Calculations on Mn8Ru4Si3Ge in P-43m with PBEsol (remark: doubtful) yield a net moment of 0.50 μB per atom. Calculations on rutile vanadium dioxide in #136 with LDA yield a net moment of 0.33 μB per atom. Calculations on a (0001)-oriented hexagonal Mn3Sn surface in #194 (slab thickness = 8.6 Å) with LDA yield a net moment of 1.57 μB per atom. Calculations on a (110)-oriented tetragonal CoRu surface in #123 (slab thickness = 3.6 Å) with PBEsol (remark: doubtful) yield a net moment of 0.61 μB per atom. With PBE, we obtain for a (100)-oriented tetragonal KMnP surface in #129 (slab thickness = 9.5 Å) (remark: not the ground state) a net moment of 0.75 μB per atom. Calculations on alpha-Sr2VO4 in I4/mmm with r2SCAN yield a net moment of 0.14 μB per atom. With HSE06, we obtain for Cs3CoF6 in Fm-3m (remark: not the ground state) a net moment of 0.40 μB per atom. With rev-vdW-DF2, we obtain for a sheet of PbNiI4 in C2/m (1 layer) a net moment of 0.33 μB per atom. With PBEsol, we obtain for a (0001)-oriented hexagonal Fe3Sn surface in #194 (slab thickness = 8.5 Å) a net moment of 1.68 μB per atom. With LDA, we obtain for tetragonal Fe2Pt8Co5Ni in #121 a net moment of 1.08 μB per atom. With WC, we obtain for a (0001)-oriented hcp gadolinium surface (slab thickness = 5.8 Å) a net moment of 7.66 μB per atom. With r2SCAN, we obtain for triclinic Fe4Pt4NiPd3 in #1 a net moment of 1.34 μB per atom.